First-principles data

| Crystal | Space group | System | Functional | Remark | Result |
|---|---|---|---|---|---|
| B19′ NiTi | - | (001) slab, d_slab = 4.6 Å | rMS-RPBEl | doubtful: it includes the strain energy of another functional's geometry | surface energy per unit area 1.83 J/m2 |
| Fe2CoGaC | P2/m | N substituting for C, 1 in 6 | r²SCAN+rVV10 | doubtful: it includes the strain energy of another functional's geometry | substitutional energy -0.80 eV |